Computed values

[PBEsol] ordered Cd0.4Hg0.2Zn0.4Te (No. 160), R3m-ordered, unlike-pair fraction 30%: energy relative to the R3m order with 20% unlike pairs = -0.397 meV/atom
[PBEsol] In2AgSb (No. 38): formation energy = 0.1 eV per atom
[MS-B86bl] ZrTiAs2Se2 (Imm2): density of states within about 0.4 eV of the Fermi level = 0.222 states/eV per atom
[PET-MAD-S 1.6 (machine-learned potential)] alpha-tantalum hemicarbide (No. 164): shear modulus (Hill average) = 123.7 GPa, Young's modulus (Hill average) = 317.9 GPa, elastic constant C11 = 430.1 GPa, elastic constant C12 = 138.9 GPa, elastic constant C13 = 156.3 GPa, elastic constant C33 = 461.6 GPa